{"formula": "InAlAsSb", "sg": "R3m", "case": "(11-20) surface, 7.9 Å film", "xc": "PBE", "E_vac − E_F [eV]": 3.85}
{"formula": "GaAlNP", "sg": "R3m", "xc": "PBE+D3(BJ)", "remark": "doubtful: it includes the strain energy of another functional's geometry", "formation energy [eV per atom]": -0.47}